(001)-oriented Ti2Al surface [Pnma, orthorhombic], 12.6 Å thick by HSE06 hybrid DFT → density of states within about 0.2 eV of the Fermi energy 0.545 states/eV per atom
(010)-oriented Ba2SrSn2Sb4 surface [C2/m, monoclinic], 8.0 Å thick by DFT-LDA → density of states within about 0.2 eV of the Fermi energy 0.271 states/eV per atom
WMoSi2 [P4mm], (110) surface, 6.7 Å film by GGA-PBEsol (remark: doubtful) → density of states within about 0.2 eV of the Fermi energy 0.596 states/eV per atom
(010)-oriented ScTeSe surface [Cmcm, orthorhombic], 14.5 Å thick by GGA-PBEsol → density of states within about 0.2 eV of the Fermi energy 0.695 states/eV per atom
Ta6Mo5Co [Immm], (001) surface, 13.5 Å film by WC → density of states within about 0.2 eV of the Fermi energy 0.848 states/eV per atom
(001)-oriented LuPtAl surface [Pnma, orthorhombic], 11.5 Å thick by HSE06 hybrid DFT → density of states within about 0.2 eV of the Fermi energy 0.493 states/eV per atom
(001)-oriented Zr2Ti4MoN7 surface [C2/m, monoclinic], 13.5 Å thick by MS0 → density of states within about 0.2 eV of the Fermi energy 0.487 states/eV per atom
(110)-oriented TiMnIrZn surface [F-43m, cubic], 8.5 Å thick by DFT-LDA → density of states within about 0.2 eV of the Fermi energy 0.845 states/eV per atom, spin polarization P close to the Fermi level -44.47 %, largest on-site spin moment 3.429 μB
(10-10)-oriented NbNi2 surface [P6_3/mmc, hexagonal], 12.3 Å thick by HSE03 → density of states within about 0.2 eV of the Fermi energy 0.893 states/eV per atom
Fe7Si [I4/mmm], (100) surface, 5.9 Å film by DFT-LDA → density of states within about 0.2 eV of the Fermi energy 1.110 states/eV per atom, spin polarization P close to the Fermi level -9.91 %, largest on-site spin moment 2.375 μB
(110)-oriented Co3Zn surface [P4/mmm, tetragonal], 8.9 Å thick by HSE06 hybrid DFT (remark: doubtful: the cells may be in different spin or electronic states, so their differences needn't come from the stated change) → density of states within about 0.2 eV of the Fermi energy 0.293 states/eV per atom, spin polarization P close to the Fermi level -8.32 %, largest on-site spin moment 2.235 μB
Au3Cu2Ge [P4/mmm] by r2SCAN+SOC → density of states within about 0.2 eV of the Fermi energy 0.308 states/eV per atom
ZrTiPdIn [P4mm], (110) surface, 10.6 Å film by r2SCAN+SOC → density of states within about 0.2 eV of the Fermi energy 0.883 states/eV per atom
(110)-oriented Hf2MoIn surface [P4/mmm, tetragonal], 9.7 Å thick by r2SCAN meta-GGA → density of states within about 0.2 eV of the Fermi energy 0.976 states/eV per atom
Ti3W2Zn [P4/mmm] by rev-vdW-DF2 → density of states within about 0.2 eV of the Fermi energy 1.205 states/eV per atom
(001)-oriented TaW2 surface [C2/m, monoclinic], 6.1 Å thick by GGA-PBEsol → density of states within about 0.2 eV of the Fermi energy 0.793 states/eV per atom
MgSc2Au4In, (11-20) film, about 12 Å thick ({110} on the underlying cubic axes), with Ga for the outermost In by HSE06 hybrid DFT → density of states within about 0.2 eV of the Fermi energy 0.397 states/eV per atom
(010)-oriented AuAg4Al surface [Cmmm, orthorhombic], 12.5 Å thick by WC → density of states within about 0.2 eV of the Fermi energy 0.298 states/eV per atom
Mo3N2 [R-3m], (10-11) surface, 4.9 Å film by HSE12s → density of states within about 0.2 eV of the Fermi energy 0.360 states/eV per atom
(010)-oriented RhPt2Ge4 surface [C2/m, monoclinic], 5.0 Å thick by WC → density of states within about 0.2 eV of the Fermi energy 0.476 states/eV per atom
(11-20)-oriented TiAuAl surface [P6_3/mmc, hexagonal], 6.6 Å thick by GGA-PBEsol → density of states within about 0.2 eV of the Fermi energy 0.946 states/eV per atom
Li2RuBr6 [P-31m, trigonal], free-standing 2D crystal, 2 layers thick by DFT-LDA → density of states within about 0.2 eV of the Fermi energy 0.613 states/eV per atom, spin polarization P close to the Fermi level -94.05 %, largest on-site spin moment 1.325 μB
(001)-oriented Sc2InN surface [Cmcm, orthorhombic], 4.5 Å thick by r2SCAN+D3(BJ)-ATM → density of states within about 0.2 eV of the Fermi energy 0.551 states/eV per atom
TaCo4Al5 [P4/mmm], (110) surface, 4.0 Å film by HSE06 hybrid DFT → density of states within about 0.2 eV of the Fermi energy 0.409 states/eV per atom
(101)-oriented Nb4GaGe surface [P4/mcc, tetragonal], 10.0 Å thick by HSE06 hybrid DFT → density of states within about 0.2 eV of the Fermi energy 0.536 states/eV per atom
(101)-oriented W2B surface [I4/mcm, tetragonal], 7.2 Å thick by AM05 → density of states within about 0.2 eV of the Fermi energy 0.572 states/eV per atom
(001)-oriented NbVB surface [I4/mmm, tetragonal], 19.5 Å thick by WC → density of states within about 0.2 eV of the Fermi energy 0.707 states/eV per atom
(101)-oriented Mg2Pt surface [I4/mcm, tetragonal], 14.7 Å thick by rMS-RPBEl (remark: doubtful) → density of states within about 0.2 eV of the Fermi energy 0.360 states/eV per atom
(010)-oriented Mg4La2PtCu surface [Amm2, orthorhombic], 6.5 Å thick by r2SCAN meta-GGA → density of states within about 0.2 eV of the Fermi energy 0.637 states/eV per atom
(11-20)-oriented ZrCuSn surface [P-6m2, hexagonal], 8.8 Å thick by HSE06 hybrid DFT → density of states within about 0.2 eV of the Fermi energy 0.445 states/eV per atom
(10-11)-oriented Au4In2Sb surface [R-3m, rhombohedral], 6.2 Å thick by r2SCAN meta-GGA (remark: doubtful) → density of states within about 0.2 eV of the Fermi energy 0.336 states/eV per atom
(001)-oriented Ti3V2N4 surface [C2/m, monoclinic], 12.4 Å thick by HSE06 hybrid DFT → density of states within about 0.2 eV of the Fermi energy 0.330 states/eV per atom